We ran MGGAC on Ag2HgGeS2Se2 (Fmm2) and found that its electron effective mass is 0.13 electron masses.